Simulation summary

According to r²SCAN, tetragonal Al₄InNiSc (P4/mmm, #123) has a bulk modulus K of 99 GPa. According to r²SCAN, Ti2Ag (I4/mmm) has a bulk modulus K of 121 GPa. At the PBE level, tetragonal AlPt₄ (I4/m, #87) shows a bulk modulus K of 223 GPa. At the r²SCAN level, tetragonal Ga₂Th (I4₁/amd, #141) shows a bulk modulus K of 103 GPa.